DFT results

compound	symmetry	case	functional	remark	me* [m_0]	measured
HfZrGe₂O₈	Pmmm	biaxially strained by +2% in the (001) plane	DFT-PBE	-	0.23	-
Y₉Sc₂InN₁₂	C2/m	uniaxial [001] strain of +3%, laterally clamped	DFT-PBE	doubtful	0.26	-
In₂GaAl₃N₆	Cm	under +1.5% shear between [100] and [010]	PBE+D3	-	0.21	-
cubic perovskite LaAlO₃	-	[110] axis strained uniaxially by -3%	WC	-	0.53	-
Zn3Bi2S2Cl8	C2/m	-	DFT (LDA)	doubtful	0.65	-
Rb5CuSe3	P-62m	-	DFT-PBE	-	0.23	-
Ge2SSe	-	sheet, -2% biaxial strain in its plane	WC	doubtful	0.16	-
Hg₂Ge₂N₃Cl₃	R3	-	DFT-r2SCAN	-	0.13	-
Zn₄SSeTe₂	Pm	-	DFT-PBE	-	0.09	-
SnSSe	Cm	biaxially strained by +2% in the (001) plane	DFT (LDA)	-	0.36	-
Na2GeO3	Cmc21	at 5 GPa	AM05	-	0.43	-
GaAl5P3As3	P3m1	-	PBEsol+D3(BJ)	-	0.33	-
tetragonal GeO₂	-	uniaxial [100] strain of +1.6%, laterally clamped	DFT-PBE	-	0.20	-
ScY2AlO6	R3	-	MS2	doubtful	1.98	-
PbSrTi2O6	P4mm	on the lattice of BaSrTi2O6	revPBE	doubtful	0.70	-
TiO₂	P3₂21	[11̄00] axis strained uniaxially by +1.6%	DFT-PBEsol	-	1.15	unstrained TiO2 (anatase, I41/amd): electron mass 1 m_e (single crystal)